cubic Sc4C3 in I-43d, -0.8% biaxial strain in the (110) plane
functional: r2SCANh
calculated VBM–CBM gap: 1.01 eV

monoclinic Ba3In2Bi4 in C2/m, +1.5% uniaxial strain along [001]
functional: PET-OMAD-S (machine-learned potential)
ΔE vs. the undeformed cell: 0.756 meV/atom
applied uniaxial stress (σ > 0 for tension): 0.400 GPa

cubic TiPt2Al in Fm-3m
functional: HSE12s
remark: without LO-TO splitting
highest phonon wavenumber at q = 0 (without LO–TO splitting): 279 cm-1

triclinic C10H12Br2CuN4O2 in P-1, at 2 GPa
functional: DFT (LDA)
largest atomic spin magnetic moment: 0.441 μ_B

rhombohedral In3Al2P5 in R3m
functional: DFT (PBEsol)
ΔEf: -0.32 eV/atom

cubic RuPtPdCu in F-43m, on the lattice of FePtPdCu
functional: hybrid DFT (HSE06)
density of states within about 0.2 eV of the Fermi energy: 0.486 states/eV per atom
spin polarisation of the electronic states near the Fermi level: -48.04 %
largest atomic spin magnetic moment: 2.506 μ_B

rhombohedral perovskite LaCuO3, -0.5% biaxial strain in the (0001) plane
functional: DFT (PBEsol)
density of states within about 0.2 eV of the Fermi energy: 0.257 states/eV per atom
ΔE vs. the undeformed cell: 0.596 meV/atom
mean in-plane stress σ∥ (positive = tensile): -1.341 GPa

CdNb2O6 in C2/m, -2.4% biaxial strain in the (001) plane
functional: DFT (r2SCAN)
longest Cd bond length in the first coordination shell: 2.355 angstrom
strain perpendicular to the (001) plane: 2.603 %